First-principles data

When a surface O atom (bonded to H and Si, and to Al of the adsorbate; donating an H bond to O; 0.1 Å below the adsorbate-free surface's top heavy atom) beside intact adsorbed AlCl3 on α-cristobalite SiO2(101) with 4.9 single silanols per nm² (coverage 0.61 per nm²) is calculated with HSE06 ΔSCF on r2SCAN+rVV10 geometries (remark: its lab check passed, but had no case like this), the core-level O 1s binding energy (from the vacuum level of the adsorbate-free surface, calibrated to one measured line) is 540.01 eV and the core-level O 1s binding-energy shift (relative to the substrate's own line) is 2.06 eV.

When an O atom (in C10H14IrO4; bonded to C; accepting 2 H bonds from O) of the adsorbed product of the step O-H* + Ir(acac)3 → O-Ir(acac)2* + Hacac on hydroxylated α-Al2O3 (0001) facet with bridge-bonded OH at a surface concentration of 15.3/nm² (adsorption density 0.73 nm⁻²) is calculated with HSE06 ΔSCF on r2SCAN+rVV10 geometries (remark: its lab check passed, but had no case like this; the product may have lower forms), the core-level O 1s binding energy (from the vacuum level of the adsorbate-free surface, calibrated to one measured line) is 534.84 eV and the core-level O 1s binding-energy shift (relative to the substrate's own line) is 0.68 eV.

We ran r2SCAN ΔSCF on r2SCAN+rVV10 geometries on a surface O atom (bonded to 2 Hf, and to Si of the adsorbate; 0.1 Å above the adsorbate-free surface's top heavy atom) beside reacted SiH3(NiPr2) (split into C6H16NSi (on O) and H (on Hf)) on bare monoclinic HfO2(-111) (coverage 0.76 per nm²) (remark: its lab check passed, but had no case like this; other products may be lower) and found that its core-level O 1s binding energy (from the vacuum level of the adsorbate-free surface, calibrated to one measured line) is 536.52 eV, its core-level O 1s binding-energy shift (relative to the substrate's own line) is 1.03 eV, its initial-state part of the O 1s shift (relative to the substrate's own line) is 0.42 eV and its final-state (screening) part of the O 1s shift (relative to the substrate's own line) is 0.61 eV.

When an O atom (bonded to Mo, and to Ru of the surface; one of 2 alike) of intact adsorbed MoO2Cl2 on uncovered (0001) face of ruthenium (adsorption density 0.99 nm⁻²) is calculated with PBEsol ΔSCF on r2SCAN+rVV10 geometries (remark: its lab check passed, but had no case like this; partly dissociated, with a bond stretched by over 18%; at best metastable, as a reacted form is lower), the core-level O 1s binding energy (from the Fermi level, calibrated to one measured line) is 530.04 eV.